Calculated properties

At the rev-vdW-DF2 level, trigonal Se3 Ta1 Te1 W1 in P3m1 shows a unit-cell edge length a of 3.427 Å, a c-axis lattice parameter of 13.29 Å, a density ρ of 8.960 g/cm³, a mean nearest-neighbour distance of 2.610 Å, a min. Se–1NN distance of 2.571 Å and a maximum distance from Se to its first-shell neighbors of 2.580 Å.